r2SCAN molecular dynamics predicts that the recoil ejection of SiCl2 from the surface of α-quartz SiO2(0001) with 9.7 geminal silanols per nm², then modified (OH replaced by Cl: 6.3 per nm²) (kick along the outward normal to the group SiCl2 as a whole, which has 2 Si-O bonds to the surface and whose Si lies 3.86 Å below the highest atom, 1.44 nm² cell at 0 K) (remark: not checked against measurements) has an outward kinetic energy left to the SiCl2 once it has escaped (estimated after a recoil of 35.48 eV) of 18.82 eV.